{"compound": "adsorbate-free W(110)", "system": "surface W atom (bonded to H and 10 W, and to C of the adsorbate; level with the adsorbate-free surface's top heavy atom; one of 4 alike) beside the adsorbed product of the step ZnEt* → Zn* + Et* (earlier: ZnEt2 dissociates at its bond to Et), at a coverage of 0.88/nm²", "method": "r²SCAN ΔSCF on r²SCAN+rVV10 geometries", "remark": "its lab check passed, but had no case like this; the product may have lower forms", "W 4f7/2 binding energy (referenced to the Fermi level, calibrated to one measured line) [eV]": 31.22, "W 4f7/2 CLS relative to the substrate component [eV]": -0.17, "initial-state term of ΔEB(W 4f7/2) relative to the substrate line [eV]": -0.02, "W 4f7/2 core-level shift from the substrate line (final-state part only) [eV]": -0.15}